{"compound": "SrPSe3", "space_group": "No. 14", "system": "(001)-plane biaxial strain: -1.5%", "method": "HSE06@PBE", "theoretical lowest direct bandgap [eV]": 3.092}
{"compound": "SnGeSb2Te5", "space_group": "No. 8", "system": "under biaxial strain of +2% in the (010) plane, other dimensions fixed", "method": "DFT (LDA)", "remark": "doubtful", "energy difference ΔE with respect to the unstrained lattice [meV/atom]": 6.234}
{"compound": "MgZn2O3", "space_group": "No. 119", "system": "under biaxial strain of +2.4% in the (001) plane, other dimensions fixed", "method": "SevenNet-l3i5 (machine-learned potential)", "energy difference ΔE with respect to the unstrained lattice [meV/atom]": 11.24, "average of the two in-plane principal stresses (tension taken as positive) [GPa]": 5.782}
{"compound": "In5P2Sb3", "space_group": "No. 160", "method": "DFT-PBEsol", "unit-cell edge length a [Å]": 4.422, "c-axis lattice parameter [Å]": 54.34, "theoretical density [g/cc]": 5.419, "mean nearest-neighbor separation [Å]": 2.667}